Compound; Symmetry; Case; Method; Remark; Result
CrRh2; P6_3/mmc; (0001)-oriented surface, 12.7 Å thick film; DFT-LDA; -; work function 4.94 eV
PtBr2I2; C2/m; -; r2SCAN+D3(BJ); -; "lattice constant a 8.309 Å; lattice constant b 9.108 Å; lattice constant c 3.973 Å"
beta-Co; -; (1 1 1)-oriented surface, 4.0 Å thick film; HSE06 hybrid DFT; -; "density of states within about 0.2 eV of the Fermi level 0.174 states/eV per atom; spin polarisation near the Fermi level 47.35 %; largest spin moment on one atom 2.123 μB"
CsKCd2SbAs; P1; -; r2SCAN meta-GGA; -; energy of formation -0.52 eV/atom
ScIn2N3; Immm; (0 1 0)-oriented surface, 11.6 Å thick film; DFT-LDA; doubtful: it includes the strain energy of another functional's geometry; surface energy 1.11 J/m2
Bi2Pd; Pa-3; neutral Bi_Pd, supercell size: 24 atoms; HSE12; -; density of states within about 0.4 eV of the Fermi level 0.407 states/eV per atom
Ca3Sn; P63/m; neutral Ca vacancy, 24-atom cell; DFT (PBEsol); -; density of states within about 0.4 eV of the Fermi level 0.435 states/eV per atom
K3NiO2; P42/mnm; neutral K vacancy (12-fold site), 24-atom cell, from the pure elements; r2SCAN+rVV10; doubtful: it includes the strain energy of another functional's geometry; defect formation energy 0.74 eV
TiRu2NiAlSi; I4mm; -; DFT (PBEsol); -; energy of formation -0.67 eV/atom
CoNi2; P-3m1; -; EAM (force field); -; volume 11.0 Å³/atom
4H-ZnS; P6_3mc; Ru_Zn (site 2 of 2), substituted fraction x = 1/16; DFT (PBEsol); -; substitution energy 3.47 eV
TiAuCu2; Fm-3m; -; r2SCAN meta-GGA; -; energy of formation -0.20 eV/atom